First-principles data

## Ga3AlSb2As2 (space group Fmm2, orthorhombic)
HSE06 hybrid DFT results
theoretical energy gap: 0.78 eV

## MnPbF6 (space group P-1, triclinic), cell parameters taken from MnSnF6
vdW-DF2 results
theoretical energy gap: 2.04 eV

## SbAlSe3 (space group R3m, rhombohedral)
HSE06+D3 results
theoretical energy gap: 0.93 eV

## Sr2SnBi2 (space group Cmc21, orthorhombic)
r2SCAN0 results
theoretical energy gap: 0.82 eV

## BeCd3Te4 (space group R3m, rhombohedral)
DFT (PBEsol) results
theoretical energy gap: 0.96 eV

## Ga3Al2AsSb4 (space group Imm2, orthorhombic), -0.75% uniaxial deformation along [010]
optB88-vdW results
theoretical energy gap: 0.28 eV

## MgZn3Se3Te (space group Amm2, orthorhombic)
HSE06 hybrid DFT results
theoretical energy gap: 2.17 eV

## Sc2PbTiO6 (space group R3, rhombohedral)
DD-r2SCANH results
theoretical energy gap: 4.24 eV

## monoclinic ZrMo2O8 (space group C2/c, monoclinic), -0.8% uniaxial deformation along [010]
B1WC results
theoretical energy gap: 4.28 eV

## IrPdCuGa (space group F-43m), +1% biaxial strain in the (001) plane
HSE06 hybrid DFT results
theoretical energy gap: 0.00 eV

## CrGa2O4 (space group P-3m1, trigonal)
HSE06 hybrid DFT results
theoretical energy gap: 0.00 eV

## MgPtCuTl (space group F-43m, cubic)
HSE06 hybrid DFT results
theoretical energy gap: 0.00 eV